Simulation summary

| Formula | Symmetry | Method | Result |
|---|---|---|---|
| CuLaTeS | R-3m | r²SCAN+rVV10 | hole eff. mass (ab plane) 0.56 m0; hole effective mass along c 12 m0 |
| Ga₂Cs₂TeS₃ | Cm | r²SCAN+rVV10 | m_h at 20° to the (100) plane normal 0.44 m0; hole mass along the b-axis 2.5 m0; m_h at 20° to [001] 2.7 m0 |
| C18H11IN2O | P-1 | r²SCAN+rVV10 | hole effective mass at 6° from [01−1] 2.5 m0; effective hole mass along a direction 12° from the a axis 8.9 m0; hole effective mass at 29° from the normal to the ac plane 14 m0 |
| TbNaO₂ | I4₁/amd | r2SCAN meta-GGA | hole eff. mass (ab plane) 0.63 m0 |